First-principles data

InGa2Al3Sb6 (space group P3m1) by LDA (remark: without LO-TO splitting) → top optical phonon 332 cm⁻¹
AlAu2Cu9 (space group P-3m1) by HSE06 → volume 13.2 Å³ per atom